amorphous Si3N4 with 4.3 NH2 and 4.3 NH per nm², CF3C2H4SH adsorbed, 1.16 nm² cell; optB88-vdW//r²SCAN+rVV10 (remark: not checked against measurements; one patch of a glass that a learned potential made; the slab has a lower form); adsorption energy for molecular (undissociated) adsorption, negative if favourable: -0.88 eV
amorphous SiO2 with 4.1 OH/nm², isopropoxodimethylaluminium adsorbed on a full inhibitor layer of (dimethylamino)trimethylsilane (bound by SiMe3(NMe2) + H* → SiC3H9* + C2H7N; 2.8 per nm²), less one molecule per cell,, simulation cell cross-section 1.45 nm²; r²SCAN+rVV10 (remark: not checked against measurements; one patch of a glass that a learned potential made; the slab has a lower form); adsorption energy for molecular (undissociated) adsorption, negative if favourable: -1.11 eV
bare W(110), tetrakis(dimethylamido)zirconium adsorbed on a full inhibitor layer of bis(dimethylamino)dimethylsilane (bound by SiMe2(NMe2)2 → SiC4H12N* + C2H6N*; 1.3 per nm²), 1.48 nm² cell; rev-vdW-DF2//r²SCAN+rVV10 (remark: not checked against measurements); adsorption energy for molecular (undissociated) adsorption, negative if favourable: -0.67 eV
amorphous Al2O3 with 7.2 OH/nm², MoO2Cl2 adsorbed on a full inhibitor layer of pivalic acid (bound by tBuCOOH + OH* → C5H9O2* + H2O; 3.6 per nm²), simulation cell cross-section 1.11 nm²; rev-vdW-DF2//r²SCAN+rVV10 (remark: not checked against measurements; one patch of a glass that a learned potential made; the slab has a lower form); adsorption energy for molecular (undissociated) adsorption, negative if favourable: -0.27 eV
clean (0001) surface of ruthenium, pivalic acid adsorbed, simulation cell cross-section 1.01 nm²; RPBE//r²SCAN+rVV10 (remark: not checked against measurements); adsorption energy for molecular (undissociated) adsorption, negative if favourable: -0.14 eV
clean TiN(100), SiH2I2 adsorbed on a full inhibitor layer of butanethiol (bound by BuSH → C4H9S* + ½ H2; 5.6 per nm²), simulation cell cross-section 1.78 nm²; optB88-vdW//r²SCAN+rVV10 (remark: not checked against measurements; the reference layer relaxed to a lower form); adsorption energy for molecular (undissociated) adsorption, negative if favourable: -0.40 eV